| compound | space group | lab value | method | remark | result |
|---|---|---|---|---|---|
| C32H22Cd2N6O14 | P-1 | - | r2SCAN+rVV10 | - | elastic shear modulus 7.1 GPa; Young's modulus (Y) 18.6 GPa; Poisson coefficient 0.31; volumetric mass density 1.94 g/cm^3; hydrostatic bulk modulus 13.3 GPa; universal anisotropy index A^U 4.3 |
| GaIr5Sc4 | #123 | - | DFT (r2SCAN) | - | 4p-projected electron count per Ga site in the occupied bands 2.3; band center ε_4p − EF of occupied Ga states -4.86 eV |
| Ru2MgSr3O9 | #164 | - | hybrid DFT (HSE06) | - | calculated minimum direct band gap 2.62 eV |
| CaAgC2O6 | #15 | - | r2SCAN shifted to the HSE06 gap | - | static refractive index n(0) 2.25; electronic part of the relative permittivity (εel) 5.06; 589 nm refractive index 2.68; birefringence Δn at long wavelengths 0.832; Δn at 589 nm 2.343; threshold energy for direct absorption of 1 per micrometer 1.50 eV |
| Zn2Sc3Y | #26 | - | DFT (r2SCAN) | - | average Bader volume of Y 18.6 Å3; average Bader volume of Sc 14.6 Å3; average Bader volume of Zn 34.6 Å3 |
| InPd3La2Si4 | #115 | - | DFT (r2SCAN) | - | L* (CIELAB colour) 75; a* coordinate in CIELAB color space -2; CIELAB b* 1; C* 2 |
| Ta3Nb | Fm-3m | Nb0.25Ta0.75 (alloy, Im-3m): Debye temperature 260 K | DFT (r2SCAN) | metallic, and in good metals electrons carry most of the heat | electronic part of the thermal conductivity at room temperature derived from the electrical resistivity via the W–F law 46 W/mK; ratio of bulk modulus to shear modulus 3.37; longitudinal elastic wave velocity (vl) 4.32 km/s; vt 1.99 km/s; average acoustic velocity 2.24 km/s; characteristic Debye temperature Θ 255 K; minimum lattice thermal conductivity 0.67 W/mK |
| Ag5Al4 | P-1 | - | DFT (r2SCAN) | - | stiffness matrix element C24 -0.1 GPa; stiffness matrix element C25 -8.1 GPa; stiffness matrix element C26 -1.6 GPa; stiffness matrix element C34 1.2 GPa; stiffness matrix element C35 -0.1 GPa; stiffness matrix element C36 -0.8 GPa |